Simulation summary

1. RaCd2Sb2 (space group P-3m1): DFT (PBEsol) (remark: without LO-TO splitting) top optical phonon 136 cm-1
2. MgCu2Se2, (11-20) thin film, approximately 8 Å thick, indexed in the ordered unit cell, with Te on the outermost Se sites: mBEEF ionization energy 4.70 eV
3. Ta5NbAs3P3 (space group P3m1), neutral Va_As (site 2 of 3), periodic cell with 36 atoms: r2SCAN+D3(BJ) density of states within about 0.4 eV of the Fermi level 0.253 states/eV per atom
4. MgLaCuGa2 (space group I-4m2), Cd_Mg, 1 out of 5: HSE12s density of states within about 0.4 eV of the Fermi level 0.395 states/eV per atom
5. Fe2Co7Si3 (space group Immm): SevenNet-0 (machine-learned potential) volume 11.0 Å³/atom
6. La2NiRuO6 (space group P21/c): HSE06 hybrid DFT energy of formation -2.46 eV/atom
7. CaPbTeS (space group P4/mmm): r2SCAN meta-GGA shear modulus (Hill average) 27.70 GPa, Young's modulus (Hill average) 69.53 GPa, elastic constant C11 84.28 GPa, elastic constant C12 41.67 GPa, elastic constant C13 14.47 GPa, elastic constant C33 116.1 GPa
8. La3ScSn12 (space group P4/mmm), neutral C interstitial, 32-atom cell: DFT (PBEsol) density of states within about 0.4 eV of the Fermi level 0.545 states/eV per atom
9. Ti4GeSb7 (space group Pm), neutral Va_Sb (site 3 of 7), 24-atom supercell, referenced to the pure elements: DFT (PBEsol) defect formation energy 2.23 eV
10. LaPd2Ga (space group R-3m): HSE06 hybrid DFT density of states within about 0.4 eV of the Fermi level 0.435 states/eV per atom
11. Nb4Cr4CN3 (space group Amm2): r2SCAN meta-GGA density of states within about 0.4 eV of the Fermi level 0.382 states/eV per atom
12. RbK4F5 (space group C2/m), (010) surface, 7.6 Å film: HISS computed smallest direct gap 7.228 eV